Compound  Symmetry  System  Functional  Calculated bandgap [eV]  expt.
monoclinic Cd4Ba3Ge2  C2/m  -  DFT (PBEsol)  0.00  -
HfSb  Fm-3m  -  BEEF-vdW  0.00  -
ReRu3  P63/mmc  -  WC  0.00  -
CuAuSn6  R-3  -  DFT (PBEsol)  0.00  -
tetragonal Au7Ni  I4/mmm  -  hybrid DFT (HSE06)  0.00  -
rhombohedral Sn2PSe2  R-3m  -  vdW-DF-cx  0.00  -
rhombohedral Al4RuRh2  R3m  (0001) plane strained biaxially by +2%, remaining dimensions unchanged  MVS  0.00  -
tetragonal Ba5Sb2OSe  P4/mmm  at the lattice parameters of Ba5Bi2OSe  DFT (r2SCAN)  0.95  -
trigonal ordered Cr3Sn0.5Si0.5  P3  -  hybrid DFT (HSE06)  0.00  -
wurtzstannite HgCu2GeS4  -  (010) in-plane biaxial strain of +2.25%  TPSSh  0.81  unstrained HgCu2GeS4 (high-temperature orthorhombic, Pmn21): band gap 1.6 eV
K2BaIrO5  Immm  at 4 GPa  BLYP  0.00  -
orthorhombic-I zirconium oxide  Pbca  +4.5% shear deformation between [010] and [001]  TPSSh  4.78  unstrained ZrO2 (phase not stated): band gap 5.8 eV
Ba2IrO6  Fm-3m  +1.5% biaxial strain in the (110) plane  HISS  0.00  -
cubic MnRb2Cl6  Fm-3m  parallel magnetic moments  hybrid DFT (HSE06)  2.09  -
monoclinic Pt2NbSe4STe  Cm  -  HLE17  0.00  -
trigonal Al3B3N3SbP2  P31m  (0001) in-plane biaxial strain of -0.75%  hybrid DFT (HSE06)  1.36  -